With r²SCAN+rVV10, we obtain for C19H13N [P-1] a hole effective mass mh* at 5° from [100] of 1.1 m_e, a hole effective mass at 7 degrees from the direction perpendicular to the ab plane of 7.9 m_e and a hole effective mass at 6° from the b axis of 21 m_e.
With r²SCAN, we obtain for Ca₂RuZn₆ [No. 164] an average net Bader charge per Ca atom of 1.36 e, an average net Bader charge per Ru atom of -1.03 e and an average net Bader charge per Zn atom of -0.28 e.